[ωB97X-D3(BJ)] gaseous WF5Cl⁻, doublet, anion of: chloropentafluorotungsten: largest F-W-F angle = 179 degrees
[ωB97X-D3(BJ)] gaseous W(iPr)F5⁻, doublet, anion of: pentafluoro(isopropyl)tungsten: largest F-W-F angle = 176 degrees